Simulation summary

Zn2CdMgSe4 (010) surface [Cm, no. 8], film 8.2 angstroms in thickness by HSE06 => surface energy 0.36 J/m²
FeTlSe2 (100) surface [C2/m, no. 12], film 10.3 angstroms in thickness by r2SCAN (remark: not the ground state; doubtful: it includes the strain energy of another functional's geometry) => surface energy 0.21 J/m²
Bi2Hg (10-10) surface [P-3m1, no. 164], film 7.8 angstroms in thickness by r²SCAN+D4 => surface energy 0.49 J/m²
Ca2TeCl2 (11-20) surface [P-3m1, no. 164], film 9.0 angstroms in thickness by HSE03 (remark: doubtful: it includes the strain energy of another functional's geometry) => surface energy 0.42 J/m²
Al3Ta2 (100) surface [Fdd2, no. 43], film 4.6 angstroms in thickness by r2SCAN => surface energy 1.82 J/m²
LaSbO4 [C2/c], (001) surface, 4.1 Å film by HSE06 => surface energy 0.73 J/m²
Pd5Sc4Y (101) surface [P4/mmm, no. 123], film 9.8 angstroms in thickness by MACE-MPA-0 (machine-learned potential) => surface energy 1.34 J/m²
K2CuVS4 [Fddd], (100) surface, 6.7 Å film by PBEsol (remark: doubtful) => surface energy 0.99 J/m²